{"formula": "PbZrCa2O6", "sg": "R3, #146", "case": "S-for-O substitution (SO) (site 1 of 2), substituted fraction x = 1/24", "xc": "DFT (r2SCAN)", "energy of substitution [eV]": 3.52}
{"formula": "Al2Te5", "sg": "I4/m, #87", "xc": "PET-OMat-S (machine-learned potential)", "volume [Å³ per atom]": 34.4}
{"formula": "TaNbAgS4", "sg": "P3m1", "case": "sheet, 1 layer", "xc": "rVV10", "energy of cleavage [J/m2]": 0.48}
{"formula": "TaSe2", "sg": "P-6m2, #187", "xc": "optPBE-vdW", "N(E) within ~0.4 eV of EF [states/eV per atom]": 0.677}
{"formula": "CoSn4", "sg": "Ccce", "xc": "DFT (LDA)", "remark": "doubtful: it includes the strain energy of another functional's geometry", "enthalpy of formation [eV atom⁻¹]": -0.13}
{"formula": "La3FeAu", "sg": "C2/m", "case": "(010) surface, 3.8 Å film", "xc": "r²SCAN+rVV10", "calculated band gap [eV]": 0.00}
{"formula": "ReInBa2O6", "sg": "Fm-3m, #225", "case": "Pd-for-In substitution (PdIn), substituted fraction x = 1/4", "xc": "DFT (PBEsol)", "N(E) within ~0.4 eV of EF [states/eV per atom]": 0.350, "electron spin polarization in an energy window around EF [%]": 37.85, "net magnetic moment of the simulation cell (spin only) [μ_B]": 4.982, "largest local magnetic moment (spin contribution) [μ_B]": 1.058}
{"formula": "Ti2V2O7(010) surface", "sg": "C2/m, #12", "case": "12.8 Å thick film", "xc": "hybrid DFT (HSE06)", "remark": "doubtful: it includes the strain energy of another functional's geometry", "surface energy per unit area [J/m2]": 1.31}
{"formula": "Sc4FeTe", "sg": "C2/c", "case": "(001) surface, 7.6 Å film", "xc": "DFT (r2SCAN)", "N(E) within ~0.2 eV of EF [states/eV per atom]": 0.977}
{"formula": "SiN2(001) surface", "sg": "Pa-3, #205", "case": "6.7 Å thick film", "xc": "hybrid DFT (HSE06)", "surface energy per unit area [J/m2]": 2.50}
{"formula": "Mg5Cu", "sg": "P-62m", "xc": "TM", "N(E) within ~0.2 eV of EF [states/eV per atom]": 0.284}
{"formula": "RbKSc2As2O", "sg": "I4mm", "case": "(100) surface, 10.8 Å film", "xc": "DFT (PBEsol)", "surface energy per unit area [J/m2]": 0.90}
{"formula": "GaLi3Cs2O4", "sg": "Ibam, #72", "case": "neutral missing Li atom (VLi) (site 1 of 2), 40 atoms per supercell, pure elements as reference", "xc": "mBEEF", "remark": "doubtful: it includes the strain energy of another functional's geometry", "ΔEf [eV]": 4.29}
{"formula": "VFeO4", "sg": "I-4m2, #119", "case": "neutral vanadium-on-Fe antisite defect, supercell of 24 atoms", "xc": "DFT (PBEsol)", "average displacement of first-nearest-neighbor atoms away from the defect site [angstrom]": -0.108, "largest host-atom relaxation distance [angstrom]": 0.108}
{"formula": "AuY5Te4(001) surface", "sg": "I4/m, #87", "case": "9.1 Å thick film", "xc": "r²SCAN+SOC", "work function Φ [eV]": 3.14}
{"formula": "Pd2ZnIn2", "sg": "P4/mbm", "case": "(100) surface, 10.3 Å film", "xc": "DFT (PBEsol)", "work function Φ [eV]": 4.50}
{"formula": "PbAt2", "sg": "R-3m", "case": "sheet, 1 layer", "xc": "rVV10", "calculated minimum direct band gap [eV]": 2.244}
{"formula": "Ge11C", "sg": "C2, #5", "case": "neutral interstitial Ge (Ge_{i}), germanium-rich, 24 atoms/cell", "xc": "DFT (r2SCAN)", "ΔEf [eV]": 1.75}
{"formula": "Mg3BN3", "sg": "P4/mmm", "xc": "PBEsol0", "calculated max. energy gap near EF [eV]": 1.979, "calculated electronic gap between occupied and empty levels [eV]": 1.979}
{"formula": "Y3Sb2Se", "sg": "P-3m1", "case": "(11-20) surface, 4.2 Å film", "xc": "HISS+SOC", "remark": "doubtful: it includes the strain energy of another functional's geometry", "surface energy per unit area [J/m2]": 0.94}
{"formula": "ordered Ge0.5Si0.5O2", "sg": "I41md, #109", "xc": "DFT (PBEsol)", "unit-cell edge length a [angstrom]": 6.096, "unit cell dimension c [angstrom]": 5.576, "density ρ [g cm⁻³]": 5.280, "mean NN distance [angstrom]": 1.791, "Si–neighbour distance averaged over the 6 closest atoms [angstrom]": 1.805}
{"formula": "TiZrSi", "sg": "P4/nmm, #129", "case": "neutral Zr-on-Ti antisite defect (ZrTi), 24 atoms per supercell, pure elements as reference", "xc": "DFT (r2SCAN)", "ΔEf [eV]": 0.49}
{"formula": "Ti4O5", "sg": "I4/m", "xc": "DFT (LDA)", "N(E) within ~0.4 eV of EF [states/eV per atom]": 0.489}
{"formula": "Cu2AuAgF12", "sg": "C2, #5", "xc": "DFT (PBEsol)", "largest local magnetic moment (spin contribution) [μ_B]": 0.302, "ΔE_mix vs. P312 AgCuF6 and P312 AuCuF6 [meV per atom]": -11.09}